DFT results

r2SCAN run on Nb2PdAl [P4/mmm] finished: ρλ product along the least favorable axis = 15.6 ×10⁻¹⁶ Ω m²
r2SCAN run on Y8NTe4S3 [R-3m] finished: bare plasma frequency ωpl = 2.41 eV, rms band velocity at the Fermi level = 4.58 ×10⁵ m/s, bulk resistivity × electron mean free path = 41.5 ×10⁻¹⁶ Ω m², plasma frequency along the direction where it is lowest = 1.21 eV, ħω_p (max) = 2.82 eV, figure of merit ρλ along the optimal transport axis = 30.5 ×10⁻¹⁶ Ω m²
r²SCAN+rVV10 run on LaSn2S4 [Cmcm] finished: ρλ product along the least favorable axis = 57.4 ×10⁻¹⁶ Ω m²
r2SCAN run on Hf5CuSn3 [P63/mcm] finished: real part of the relative permittivity at 633 nm = 5.4, imaginary part of the dielectric constant at a wavelength of 633 nm = 15
r²SCAN+rVV10 run on C11H17NO3 [P1] finished: Pugh's ratio B/G = 1.81, vl = 3.87 km s⁻¹, shear-wave speed cs = 2.18 km s⁻¹, mean sound speed = 2.43 km s⁻¹, characteristic Debye temperature Θ = 357 K, theoretical minimum κL = 1.1 W m-1 K-1
r2SCAN run on TiNi10B3 [Fm-3m] finished: Ni–B nearest-neighbor distance = 2.03 angstrom, Ti–Ni nearest-neighbor distance = 2.38 angstrom
r2SCAN run on BaAl2 [Imma] finished: average partial charge on barium by Bader partitioning = 1.07 e, average partial charge on aluminum by Bader partitioning = -0.53 e
HSE06 run on CrSnO2 [P63/mmc] finished: computed energy gap = 0.0 eV